Pd2NiAu [P4/mmm], (110) surface, 5.9 Å film / HSE06 hybrid DFT (remark: doubtful: the cells may be in different spin or electronic states, so their differences needn't come from the stated change) / WF: 4.84 eV
CaLaRh4In2(11-20) slab [P-6m2], 11.3-Å-thick slab / BEEF-vdW / WF: 3.79 eV
Pd3Au3Cu2 [Immm], (100) surface, 9.8 Å film / r2SCAN meta-GGA / WF: 5.06 eV
MoNi2, (001) film, about 8 Å thick ({0001} on the underlying hexagonal axes), with Pt for the outermost Ni / DFT-LDA / WF: 5.52 eV